According to r2SCAN meta-GGA, Ti$_{4}$CrSe$_{8}$ (R$\bar{3}$m) has a heat of formation of -1.2 eV atom⁻¹. At the r2SCAN meta-GGA level, Ca2Ag3Ge (Fmmm) shows a heat of formation of -0.3 eV atom⁻¹. According to r2SCAN meta-GGA, LaMoN3 (C2/c) has a heat of formation of -1.1 eV atom⁻¹. According to r2SCAN+U, Cu$_{2}$FeTi$_{3}$P$_{6}$O$_{24}$ (P1) has a heat of formation of -2.5 eV atom⁻¹. At the r2SCAN meta-GGA level, Al$_{6}$Au$_{8}$Pd (R$\bar{3}$) shows a heat of formation of -0.4 eV atom⁻¹. According to r2SCAN+rVV10, Pa$_{2}$Pb$_{3}$Se$_{8}$ (C2/m) has a heat of formation of -1.0 eV atom⁻¹. According to r2SCAN meta-GGA, Cr$_{2}$InS$_{4}$ (Fd$\bar{3}$m) has a heat of formation of -0.9 eV atom⁻¹. At the r2SCAN meta-GGA level, Ca2Ir3Ga9 (C2/c) shows a heat of formation of -0.6 eV atom⁻¹. According to r2SCAN meta-GGA, AlNiCoMn (F$\bar{4}$3m) has a heat of formation of -0.5 eV atom⁻¹. At the r2SCAN+rVV10 level, Ga$_{2}$CaBr$_{6}$ (R3) shows a heat of formation of -1.3 eV atom⁻¹. At the r2SCAN+rVV10 level, C$_{14}$H$_{18}$Cu$_{2}$N$_{2}$O$_{14}$ (P$\bar{1}$) shows a heat of formation of -0.7 eV atom⁻¹. At the r2SCAN+U level, W$_{3}$PuK$_{2}$O$_{12}$ (R$\bar{3}$m) shows a heat of formation of -2.4 eV atom⁻¹. According to r2SCAN meta-GGA, AgYTe$_{2}$O$_{8}$ (I$\bar{4}$) has a heat of formation of -1.5 eV atom⁻¹. According to r2SCAN meta-GGA, ZrMgLa$_{2}$ (P4/mmm) has a heat of formation of 0.1 eV atom⁻¹. At the r2SCAN meta-GGA level, Zn$_{4}$Ag$_{2}$Cu$_{3}$ (C2/m) shows a heat of formation of 0.0 eV atom⁻¹. According to r2SCAN+U, V$_{2}$CuTe$_{2}$O$_{10}$ (P$\bar{1}$) has a heat of formation of -1.7 eV atom⁻¹. According to r2SCAN meta-GGA, YMg2Zn4 (Immm) has a heat of formation of -0.2 eV atom⁻¹. At the r2SCAN meta-GGA level, AlAgSe$_{2}$ (P3m1) shows a heat of formation of -0.6 eV atom⁻¹. At the r2SCAN meta-GGA level, Pt$_{5}$Ta (C2/m) shows a heat of formation of -0.6 eV atom⁻¹. At the r2SCAN+U+rVV10 level, MnNa$_{2}$RbI$_{6}$ (P1) shows a heat of formation of -1.1 eV atom⁻¹. According to r2SCAN meta-GGA, Zr5Mo (P4/mmm) has a heat of formation of 0.1 eV atom⁻¹. According to r2SCAN+rVV10, PuPb$_{3}$Na$_{2}$Se$_{6}$ (C2/m) has a heat of formation of -1.1 eV atom⁻¹. According to r2SCAN meta-GGA, Zr2Zn2Ga (C2/m) has a heat of formation of -0.4 eV atom⁻¹. At the r2SCAN meta-GGA level, Mg4In5Al (P4/mmm) shows a heat of formation of -0.1 eV atom⁻¹. According to r2SCAN meta-GGA, ScNiSn3 (Cmmm) has a heat of formation of -0.3 eV atom⁻¹. According to r2SCAN+U, FeCu$_{2}$K$_{3}$Cl$_{9}$ (C2/m) has a heat of formation of -1.4 eV atom⁻¹. According to r2SCAN meta-GGA, Zn$_{3}$Au$_{4}$Ca$_{2}$Ge (P$\bar{4}$m2) has a heat of formation of -0.5 eV atom⁻¹. At the r2SCAN meta-GGA level, Zn$_{2}$Ir$_{2}$BaB (P4/mmm) shows a heat of formation of -0.5 eV atom⁻¹. According to r2SCAN meta-GGA, CsCm(SeO4)2 (P-3) has a heat of formation of -1.6 eV atom⁻¹. According to r2SCAN+U, V$_{3}$O$_{5}$F (P$\bar{1}$) has a heat of formation of -2.6 eV atom⁻¹. According to r2SCAN+rVV10, Tl$_{3}$Br$_{5}$Cl (C2/m) has a heat of formation of -0.7 eV atom⁻¹. According to r2SCAN meta-GGA, Zn$_{2}$YbLa (Fm$\bar{3}$m) has a heat of formation of -0.4 eV atom⁻¹.